Calculated properties

triclinic C10H10N2O8S2Zn (P-1)
functional: r2SCAN+rVV10
energy above the hull (EAH): 193 meV per atom
cohesive energy (E_coh): 4.84 eV atom⁻¹
mass per unit volume: 2.10 g/cc